- Ru4 Ti1 W3 in I4/mmm: WC density of states within about 0.2 eV of the Fermi energy 0.668 states/eV per atom
- Ag1 Co1 Ru1 in P3m1: TM density of states within about 0.2 eV of the Fermi energy 0.850 states/eV per atom, spin polarisation in the vicinity of the Fermi level -18.33 %, largest local magnetic moment (spin contribution) 1.870 μ_B
- Al1 B4 P3 Sb2 in Imm2: DFT-LDA density of states within about 0.2 eV of the Fermi energy 0.156 states/eV per atom
- Ti5Mo4Al in P4/mmm: GGA-PBEsol density of states within about 0.2 eV of the Fermi energy 1.292 states/eV per atom
- CdLaAu2Zn2 in P-3m1: HISS density of states within about 0.2 eV of the Fermi energy 0.421 states/eV per atom
- Au2 In1 Sb1 in P4/mmm: HSEsol density of states within about 0.2 eV of the Fermi energy 0.332 states/eV per atom, average Fermi velocity 12.08 10⁵ m/s
- CaPt2As in I-42d: GGA-PBEsol density of states within about 0.2 eV of the Fermi energy 0.435 states/eV per atom
- Ag1 Bi1 Cu1 in I4/mmm, uniaxially strained by +2.4% along [100], zero transverse strain: GGA-PBEsol density of states within about 0.2 eV of the Fermi energy 0.444 states/eV per atom, E(ε) − E(0) 3.536 meV/atom, uniaxial stress (+ tensile, − compressive) 2.591 GPa
- rutile vanadium dioxide in P4_2/mnm, +0.75% shear, axes [110] and [001]: PBEsol+U density of states within about 0.2 eV of the Fermi energy 0.550 states/eV per atom, spin polarisation in the vicinity of the Fermi level 100 %, largest local magnetic moment (spin contribution) 1.173 μ_B
- Pd1 Pt2 Si4 in R-3m, ε_biax = -0.8% in the (0001) plane: GGA-PBEsol density of states within about 0.2 eV of the Fermi energy 0.334 states/eV per atom, E(ε) − E(0) 2.021 meV/atom, direction-averaged in-plane stress σip (positive for tension) -2.574 GPa
- Co2Mg3 in P-3m1: HSE density of states within about 0.2 eV of the Fermi energy 0.344 states/eV per atom, spin polarisation in the vicinity of the Fermi level -5.67 %, largest local magnetic moment (spin contribution) 1.792 μ_B
- Sc1 Se3 in Cmcm, uniaxial strain ε = -2.4% along [010]: rev-vdW-DF2 density of states within about 0.2 eV of the Fermi energy 0.230 states/eV per atom, E(ε) − E(0) 3.239 meV/atom, uniaxial stress (+ tensile, − compressive) -1.918 GPa
- tin monosulfide in Imm2: v2-sregTM density of states within about 0.2 eV of the Fermi energy 0.033 states/eV per atom
- iron indium sulfide in I-4, ε_biax = -0.5% in the (110) plane: vdW-DF2 density of states within about 0.2 eV of the Fermi energy 0.522 states/eV per atom, spin polarisation in the vicinity of the Fermi level -99.99 %, largest local magnetic moment (spin contribution) 3.210 μ_B
- Cu1 Mo1 Ru1 W1 in Pmm2: WC density of states within about 0.2 eV of the Fermi energy 0.754 states/eV per atom, average Fermi velocity 3.925 10⁵ m/s
- As1 C2 Sn1 Ta4 in P-6m2, ε_biax = +1.6% in the (0001) plane: r²SCAN+SOC density of states within about 0.2 eV of the Fermi energy 0.323 states/eV per atom
- In4 Ir1 Lu5 in P4/mmm: MS0 density of states within about 0.2 eV of the Fermi energy 0.629 states/eV per atom
- Ba1 Cu1 O1 S1 in Pmmm, uniaxial strain ε = +0.75% along [001]: DFT-LDA density of states within about 0.2 eV of the Fermi energy 0.433 states/eV per atom, average Fermi velocity 4.208 10⁵ m/s
- La4PdAg3 in Pmm2, -1.5% biaxial strain in the (001) plane: BLYP density of states within about 0.2 eV of the Fermi energy 1.008 states/eV per atom
- La3 Li2 Sn2 in Immm, ε_biax = -2.4% in the (001) plane: vdW-DF2 density of states within about 0.2 eV of the Fermi energy 1.022 states/eV per atom
- Al1 Co2 in P6_3/mmc, same cell size and shape as Pd2Al: BEEF-vdW density of states within about 0.2 eV of the Fermi energy 2.062 states/eV per atom, spin polarisation in the vicinity of the Fermi level -78.64 %, largest local magnetic moment (spin contribution) 1.730 μ_B
- Cu3Au-type TiPt3, uniaxial strain ε = -3% along [110]: HSE (remark: doubtful) density of states within about 0.2 eV of the Fermi energy 0.228 states/eV per atom
- Mn2 Zn3 Zr1 in P4/mmm: rev-vdW-DF2+SOC (remark: not the ground state) density of states within about 0.2 eV of the Fermi energy 0.591 states/eV per atom, largest local magnetic moment (spin contribution) 2.979 μ_B, maximum magnitude of the site-projected orbital moment 0.008 μ_B
- L10 TiIr, +1.8% shear, axes [001] and [100]: r²SCAN+rVV10 density of states within about 0.2 eV of the Fermi energy 0.873 states/eV per atom, average Fermi velocity 4.503 10⁵ m/s, E(ε) − E(0) 1.226 meV/atom, σ_shear 1.499 GPa